Calculated properties

crystal, space group, method, result
RbGaPH, P3m1, DFT (r2SCAN), me* 0.18 m_e
C38H22Br2N2O6Zn, "P-1, No. 2", r²SCAN+rVV10 shifted to the HSE06 gap, long-wavelength refractive index 1.95; high-frequency dielectric constant 3.79; refractive index n (λ = 589 nm) 2.23; optical anisotropy Δn in the long-wavelength limit 0.447; Δn(589 nm) 1.006; direct-transition absorption onset at α = 1 × 10⁴ cm⁻¹ 2.27 eV
WSe4Cl, P-1, r²SCAN+rVV10, 5d orbital population per W atom (occupied states) 4.9; 4p orbital population per Se atom (occupied states) 4.0; occupied Se 4p band center relative to the valence band maximum -3.28 eV; 3p orbital population per Cl atom (occupied states) 5.5; occupied Cl 3p band center relative to the valence band maximum -2.01 eV
Ag7CuF12, "R-3, No. 148", DFT (r2SCAN), log-log slope of magnetic moment versus volume -0.02; bulk modulus 48.8 GPa
Am4Cm6O19, "Cm, No. 8", DFT (r2SCAN), mean Bader atomic volume of americium 15.0 Å3; mean Bader volume per curium atom 16.1 Å3; mean Bader atomic volume of oxygen 12.8 Å3
Ag3Zn2F8, "C2/m, No. 12", DFT (r2SCAN), EFG tensor eigenvalue Vzz for Zn 3.72 ×10²¹ V/m²; electric field gradient asymmetry η at the zinc nucleus 0.00; absolute value of the nuclear quadrupole coupling constant of zinc 11.0 MHz; maximum zinc nuclear quadrupole resonance (NQR) frequency 3.29 MHz
Mn3GeN, "Pm-3m, No. 221", DFT (r2SCAN), Mn 3d PDOS at EF (states/eV/Mn atom) 0.50; Ge 4s PDOS at EF (states/eV/Ge atom) 0.023; Ge 4p PDOS at EF (states/eV/Ge atom) 0.30; N 2p PDOS at EF (states/eV/N atom) 0.11
CoPd6Au, "P4/mmm, No. 123", DFT (r2SCAN), volume per atom 14.9 Å^3/atom
Mn8Sn2B3, Pmmn, DFT (r2SCAN), log-log slope of magnetic moment versus volume 0.82; bulk modulus 107 GPa
K5NpO5, C2, DFT (r2SCAN), electron m* (∥ b) 0.64 m_e; electron effective mass along a direction 4° from [001] 1.5 m_e; electron effective mass m* along a direction tilted 4° from the reciprocal axis a* 1.9 m_e
YMn4S8, "R-3m, No. 166", DFT (r2SCAN), Y 4d PDOS at EF (states/eV/Y atom) 0.15; Mn 3d PDOS at EF (states/eV/Mn atom) 0.51; S 3p PDOS at EF (states/eV/S atom) 0.43
Ca3LaTi4O12, Pm, r²SCAN+U, plasma energy ħω_p 1.85 eV; square root of the mean-square Fermi velocity 3.16 ×10⁵ m/s; ρ0 × λ 45.9 ×10⁻¹⁶ Ω m²; lowest free-carrier plasma energy 1.67 eV; maximum plasma energy ħω_p 1.94 eV; resistivity scaling figure of merit ρλ for the best axis 42.8 ×10⁻¹⁶ Ω m²